Within r2SCAN shifted to the HSE06 gap, LaAl(BO3)2 in #148 is found to have a photon energy hν at the 1 per micron onset of direct absorption of 7.17 eV, a calculated onset energy in excess of the band gap Eg of 0.08 eV, a photon energy hν at the 10 per micron onset of direct absorption of 7.41 eV, a direct-transition absorption coefficient α(589 nm) of 0.00 per μm and an ideal solar conversion efficiency of a 0.5 micron thick PV cell without phonon-assisted absorption of 0.0 %.

the zinc scandium gallium oxide ZnScGaO4 in #160 was studied in r2SCAN shifted to the HSE06 gap, where its photon energy hν at the 1 per micron onset of direct absorption equals 4.25 eV, its calculated onset energy in excess of the band gap Eg equals 0.04 eV, its photon energy hν at the 10 per micron onset of direct absorption equals 5.33 eV, its direct-transition absorption coefficient α(589 nm) equals 0.00 per μm and its ideal solar conversion efficiency of a 0.5 micron thick PV cell without phonon-assisted absorption equals 0.0 %.

the calcium tin iodide Ca2SnI6 in #162 was studied in r2SCAN+rVV10 shifted to the HSE06 gap, where its photon energy hν at the 1 per micron onset of direct absorption equals 3.51 eV, its calculated onset energy in excess of the band gap Eg equals 0.05 eV, its photon energy hν at the 10 per micron onset of direct absorption equals 3.68 eV, its direct-transition absorption coefficient α(589 nm) equals 0.00 per μm and its ideal solar conversion efficiency of a 0.5 micron thick PV cell without phonon-assisted absorption equals 1.3 %.

Within r2SCAN+rVV10 shifted to the HSE06 gap, the sodium indium plutonium bromide Na2InPuBr8 in #10 is found to have a photon energy hν at the 1 per micron onset of direct absorption of 3.59 eV, a calculated onset energy in excess of the band gap Eg of 0.68 eV, a photon energy hν at the 10 per micron onset of direct absorption of 5.13 eV, a direct-transition absorption coefficient α(589 nm) of 0.00 per μm and an ideal solar conversion efficiency of a 0.5 micron thick PV cell without phonon-assisted absorption of 1.0 %.

the lanthanum indium tungsten oxide LaInWO6 in #163 was studied in r2SCAN shifted to the HSE06 gap, where its photon energy hν at the 1 per micron onset of direct absorption equals 4.32 eV, its calculated onset energy in excess of the band gap Eg equals 0.17 eV, its photon energy hν at the 10 per micron onset of direct absorption equals 4.67 eV, its direct-transition absorption coefficient α(589 nm) equals 0.00 per μm and its ideal solar conversion efficiency of a 0.5 micron thick PV cell without phonon-assisted absorption equals 0.0 %.

Cs2YF5 in P4/mmm was studied in r2SCAN shifted to the HSE06 gap, where its photon energy hν at the 1 per micron onset of direct absorption equals 8.33 eV, its calculated onset energy in excess of the band gap Eg equals 0.14 eV, its photon energy hν at the 10 per micron onset of direct absorption equals 9.88 eV, its direct-transition absorption coefficient α(589 nm) equals 0.00 per μm and its ideal solar conversion efficiency of a 0.5 micron thick PV cell without phonon-assisted absorption equals 0.0 %.

Within r2SCAN+rVV10 shifted to the HSE06 gap, the strontium calcium manganese selenide SrCaMnSe3 in #63 is found to have a photon energy hν at the 1 per micron onset of direct absorption of 3.28 eV, a calculated onset energy in excess of the band gap Eg of 0.52 eV, a photon energy hν at the 10 per micron onset of direct absorption of 3.45 eV, a direct-transition absorption coefficient α(589 nm) of 0.00 per μm and an ideal solar conversion efficiency of a 0.5 micron thick PV cell without phonon-assisted absorption of 2.6 %.

Within r2SCAN shifted to the HSE06 gap, Tm2O2S in #164 (remark: 4f levels left out) is found to have a photon energy hν at the 1 per micron onset of direct absorption of 4.79 eV, a calculated onset energy in excess of the band gap Eg of 0.61 eV, a photon energy hν at the 10 per micron onset of direct absorption of 5.66 eV, a direct-transition absorption coefficient α(589 nm) of 0.00 per μm and an ideal solar conversion efficiency of a 0.5 micron thick PV cell without phonon-assisted absorption of 0.0 %.

Within r2SCAN shifted to the HSE06 gap, Fr(NH3)NH2 in Pnma is found to have a photon energy hν at the 1 per micron onset of direct absorption of 3.56 eV, a calculated onset energy in excess of the band gap Eg of 0.10 eV, a photon energy hν at the 10 per micron onset of direct absorption of 5.50 eV, a direct-transition absorption coefficient α(589 nm) of 0.00 per μm and an ideal solar conversion efficiency of a 0.5 micron thick PV cell without phonon-assisted absorption of 1.0 %.

CrCl2F in #71 was studied in r2SCAN+U+rVV10 shifted to the HSE06 gap, where its photon energy hν at the 1 per micron onset of direct absorption equals 4.08 eV, its calculated onset energy in excess of the band gap Eg equals 0.35 eV, its photon energy hν at the 10 per micron onset of direct absorption equals 4.43 eV, its direct-transition absorption coefficient α(589 nm) equals 0.00 per μm and its ideal solar conversion efficiency of a 0.5 micron thick PV cell without phonon-assisted absorption equals 0.0 %.

the calcium titanium oxide CaTi2O5 in #63 was studied in r2SCAN shifted to the HSE06 gap, where its photon energy hν at the 1 per micron onset of direct absorption equals 4.77 eV, its calculated onset energy in excess of the band gap Eg equals 0.08 eV, its photon energy hν at the 10 per micron onset of direct absorption equals 5.93 eV, its direct-transition absorption coefficient α(589 nm) equals 0.00 per μm and its ideal solar conversion efficiency of a 0.5 micron thick PV cell without phonon-assisted absorption equals 0.0 %.

Within r2SCAN+rVV10 shifted to the HSE06 gap, C9H13ClNO2P in P-1 is found to have a photon energy hν at the 1 per micron onset of direct absorption of 5.41 eV, a calculated onset energy in excess of the band gap Eg of 0.19 eV, a photon energy hν at the 10 per micron onset of direct absorption of 5.45 eV, a direct-transition absorption coefficient α(589 nm) of 0.00 per μm and an ideal solar conversion efficiency of a 0.5 micron thick PV cell without phonon-assisted absorption of 0.0 %.

Ca2Mn(AsO4)2·2H2O in #14 was studied in r2SCAN+U shifted to the HSE06 gap, where its photon energy hν at the 1 per micron onset of direct absorption equals 5.34 eV, its calculated onset energy in excess of the band gap Eg equals 1.10 eV, its photon energy hν at the 10 per micron onset of direct absorption equals 6.78 eV, its direct-transition absorption coefficient α(589 nm) equals 0.00 per μm and its ideal solar conversion efficiency of a 0.5 micron thick PV cell without phonon-assisted absorption equals 0.0 %.

Within r2SCAN+rVV10 shifted to the HSE06 gap, C12H14AgF6N6Sb in C2/c is found to have a photon energy hν at the 1 per micron onset of direct absorption of 3.13 eV, a calculated onset energy in excess of the band gap Eg of 0.02 eV, a photon energy hν at the 10 per micron onset of direct absorption of 3.41 eV, a direct-transition absorption coefficient α(589 nm) of 0.00 per μm and an ideal solar conversion efficiency of a 0.5 micron thick PV cell without phonon-assisted absorption of 3.2 %.

Within r2SCAN+rVV10 shifted to the HSE06 gap, C22H28I2N4O2PtS2 in #2 is found to have a photon energy hν at the 1 per micron onset of direct absorption of 3.32 eV, a calculated onset energy in excess of the band gap Eg of 0.06 eV, a photon energy hν at the 10 per micron onset of direct absorption of 3.54 eV, a direct-transition absorption coefficient α(589 nm) of 0.00 per μm and an ideal solar conversion efficiency of a 0.5 micron thick PV cell without phonon-assisted absorption of 2.1 %.

Within r2SCAN shifted to the HSE06 gap, the cesium rubidium potassium fluoride Cs3Rb4KF8 in #166 is found to have a photon energy hν at the 1 per micron onset of direct absorption of 7.62 eV, a calculated onset energy in excess of the band gap Eg of 0.25 eV, a photon energy hν at the 10 per micron onset of direct absorption of 8.53 eV, a direct-transition absorption coefficient α(589 nm) of 0.00 per μm and an ideal solar conversion efficiency of a 0.5 micron thick PV cell without phonon-assisted absorption of 0.0 %.

LiMg2AtO6 in R3 was studied in r2SCAN shifted to the HSE06 gap, where its photon energy hν at the 1 per micron onset of direct absorption equals 3.12 eV, its calculated onset energy in excess of the band gap Eg equals 0.18 eV, its photon energy hν at the 10 per micron onset of direct absorption equals 3.46 eV, its direct-transition absorption coefficient α(589 nm) equals 0.00 per μm and its ideal solar conversion efficiency of a 0.5 micron thick PV cell without phonon-assisted absorption equals 3.2 %.

Within r2SCAN+rVV10 shifted to the HSE06 gap, C10H13N2O7Re in #2 is found to have a photon energy hν at the 1 per micron onset of direct absorption of 4.83 eV, a calculated onset energy in excess of the band gap Eg of 0.03 eV, a photon energy hν at the 10 per micron onset of direct absorption of 4.90 eV, a direct-transition absorption coefficient α(589 nm) of 0.00 per μm and an ideal solar conversion efficiency of a 0.5 micron thick PV cell without phonon-assisted absorption of 0.0 %.

Within r2SCAN+rVV10 shifted to the HSE06 gap, C24H44Cu2O10 in #2 is found to have a photon energy hν at the 1 per micron onset of direct absorption of 4.18 eV, a calculated onset energy in excess of the band gap Eg of 0.06 eV, a photon energy hν at the 10 per micron onset of direct absorption of 5.03 eV, a direct-transition absorption coefficient α(589 nm) of 0.00 per μm and an ideal solar conversion efficiency of a 0.5 micron thick PV cell without phonon-assisted absorption of 0.0 %.

C12H12Cl2CuN4O10 in #2 was studied in r2SCAN+rVV10 shifted to the HSE06 gap, where its photon energy hν at the 1 per micron onset of direct absorption equals 4.80 eV, its calculated onset energy in excess of the band gap Eg equals 0.61 eV, its photon energy hν at the 10 per micron onset of direct absorption equals 5.37 eV, its direct-transition absorption coefficient α(589 nm) equals 0.00 per μm and its ideal solar conversion efficiency of a 0.5 micron thick PV cell without phonon-assisted absorption equals 0.0 %.

Within r2SCAN shifted to the HSE06 gap, Cs2RbIF6 in #2 is found to have a photon energy hν at the 1 per micron onset of direct absorption of 5.07 eV, a calculated onset energy in excess of the band gap Eg of 0.18 eV, a photon energy hν at the 10 per micron onset of direct absorption of 6.88 eV, a direct-transition absorption coefficient α(589 nm) of 0.00 per μm and an ideal solar conversion efficiency of a 0.5 micron thick PV cell without phonon-assisted absorption of 0.0 %.

Within r2SCAN shifted to the HSE06 gap, SrAgBiF6 in P42nm is found to have a photon energy hν at the 1 per micron onset of direct absorption of 5.27 eV, a calculated onset energy in excess of the band gap Eg of 0.17 eV, a photon energy hν at the 10 per micron onset of direct absorption of 5.73 eV, a direct-transition absorption coefficient α(589 nm) of 0.00 per μm and an ideal solar conversion efficiency of a 0.5 micron thick PV cell without phonon-assisted absorption of 0.0 %.

Cs2NaRh3F12 in R-3m was studied in r2SCAN shifted to the HSE06 gap, where its photon energy hν at the 1 per micron onset of direct absorption equals 3.40 eV, its calculated onset energy in excess of the band gap Eg equals 0.03 eV, its photon energy hν at the 10 per micron onset of direct absorption equals 4.10 eV, its direct-transition absorption coefficient α(589 nm) equals 0.00 per μm and its ideal solar conversion efficiency of a 0.5 micron thick PV cell without phonon-assisted absorption equals 1.7 %.

Within r2SCAN+U shifted to the HSE06 gap, the sodium lithium manganese oxide Na3LiMn2O6 in #12 is found to have a photon energy hν at the 1 per micron onset of direct absorption of 3.87 eV, a calculated onset energy in excess of the band gap Eg of 0.21 eV, a photon energy hν at the 10 per micron onset of direct absorption of 3.91 eV, a direct-transition absorption coefficient α(589 nm) of 0.00 per μm and an ideal solar conversion efficiency of a 0.5 micron thick PV cell without phonon-assisted absorption of 0.1 %.